Simulation summary

## bare TiN(100) surface, reaction toluidine → C7H8N* + H* (by N-H scission, with the H going to the surface's N; toluidine = p-toluidine), 1.16 nm² surface unit cell
optB88-vdW//r2SCAN+rVV10 results
remark: r2SCAN+rVV10 missed its lab check on barriers
activation barrier (from the adsorbed state): 0.97 eV
transition-state energy (relative to the separated reactants): -0.51 eV

## amorphous Si3N4 with 4.3 NH2 and 4.3 NH per nm², tetrakis(dimethylamido)hafnium adsorbed on a full inhibitor layer of butanal (bound by butanal → C4H8O*; 0.9 per nm²), 1.16 nm² cell
transition-state theory on optB88-vdW//r2SCAN+rVV10 results
remark: not checked against measurements; one patch of a glass that a learned potential made; the slab has a lower form; with estimated vibrations
log10 of the rate constant of molecular desorption in s⁻¹ (150 °C): 9.9
log10 of the rate constant of molecular desorption in s⁻¹ (250 °C): 12.6

## α-cristobalite SiO2(101) with 2.4 OSiMe3 and 2.4 OH per nm², recoil ejection of CH3 from the surface, COM kick to CH3 along the outward normal, E_recoil = 5.055 eV, 1 C-Si bond to slab, group's C at depth 1.00 Å from topmost atom, A_cell = 1.63 nm², T = 0 K, one run
r2SCAN molecular dynamics results
force pulling the CH3 back (at 6.68 fs): 2.84 eV/Å
force pulling the CH3 back (at 14.52 fs): 2.85 eV/Å
force pulling the CH3 back (at 24.44 fs): 2.23 eV/Å
force pulling the CH3 back (at 39.26 fs): 0.82 eV/Å
force pulling the CH3 back (at 58.76 fs): 0.31 eV/Å
force pulling the CH3 back (at 82.76 fs): 0.06 eV/Å

## amorphous Ga-Zn-O with Ga:Zn = 1:5, O atom (neighbours Ga at 1.81 Å (which has 3 O), Zn at 1.94 Å (4 O), Zn at 2.02 Å (4 O); 2.66 Å from the defect) at an O vacancy (charge +1; the missing O was bonded to 2 Ga and 1 Zn; nearest metals Ga at 1.4 Å, Ga at 1.7 Å, Zn at 2.6 Å, Zn at 3.1 Å and Zn at 3.2 Å)
HSE06 on r2SCAN geometries results
remark: a learned potential made the glass; the structure isn't a minimum in HSE06; this form is never the stable one in HSE06
net s spin on the atom (in its PAW sphere): 0.005 electrons
net p spin on the atom (in its PAW sphere): 0.097 electrons

## w-AlN with 4.17% As on the anion sublattice, Al48N46As2 cell at its equilibrium lattice parameters
HSE06 results
remark: the same calculation in r2SCAN+rVV10 missed its lab check
optical permittivity perpendicular to c: 4.37
optical permittivity along c: 4.62

## gaseous MoI4, name: molybdenum tetraiodide
binary-encounter-Bethe (BEB) theory on Hartree-Fock orbitals with an ωB97M-V threshold results
remark: not checked against measurements; its ionization threshold is unsure; Hartree-Fock's electronic state may differ from DFT's
total electron-impact ionization cross section at 70 eV: 23.9 Å²
total electron-impact ionization cross section at 100 eV: 22.0 Å²
total electron-impact ionization cross section at 200 eV: 16.2 Å²
total electron-impact ionization cross section at 500 eV: 9.00 Å²
total electron-impact ionization cross section at 1000 eV: 5.33 Å²

## decomposition of surface-bound Ru(CH2CHCHCH2) to surface-bound Ru(CH2CHCHCH) and H on Ru(0001) with 11.8 coadsorbed O atoms per nm², 1.02 nm² surface supercell
rev-vdW-DF2 results
remark: this method puts whole depositions too far uphill
reaction energy (each species adsorbed separately): 0.83 eV

## aqueous conversion of [PbCl(H2O)3]⁺ (distorted seesaw, singlet) to [PbCl(H2O)2]⁺ (trigonal pyramidal, singlet), balanced with H2O(l)
LC-ωPBE-D3(BJ)/SMD//B3LYP-D4 with no outer waters results
remark: not checked against measurements
standard Gibbs energy change at 25 °C: -4.2 kJ/mol